According to DFT-r2SCAN, MgCo2AsP (space group Fmm2) has a transverse speed of sound in a polycrystal of 2.951 km/s and an elastic Debye temperature of 413.0 K.

At the DFT-r2SCAN level, C₃GeSi₂ (space group Cm) shows a lattice constant a of 10.47 Å, a lattice constant b of 3.137 Å and a lattice constant c of 4.576 Å.

According to rMGGAC, a Zn atom occupying a Hg lattice site (ZnHg) in ClHgIn (space group I4/mmm) (25% Zn) (remark: doubtful: the k-mesh, or the interpolation on it, may be too coarse) has a density of states within about 0.4 eV of the Fermi level of 0.133 states/eV per atom.

According to DFT-r2SCAN, a (10-10) slab of AuSbYb (space group P6₃mc) (12.1 Å film) has a work function of 4.18 eV.

At the DFT-r2SCAN level, the (001) surface of MgY6Ru5 (space group Immm) (14.4 Å film) shows a work function of 3.51 eV.

According to BEEF-vdW, the (110) surface of Ca2Ni3O8 (space group C2/m) (15.0 Å film) has a calculated band gap of 0.28 eV.

At the DFT-HSE06 level, a (100) slab of NiSn₄ (space group P4/nbm) (6.3 Å film) (remark: doubtful) shows a density of states within about 0.2 eV of the Fermi level of 0.185 states/eV per atom.

According to DFT-HSE06, Ga substituting for Ge (3-fold site) in ZrGe2N4 (space group R3m) (1 in 8) (remark: doubtful: it includes the strain energy of another functional's geometry) has a substitution energy of 0.97 eV.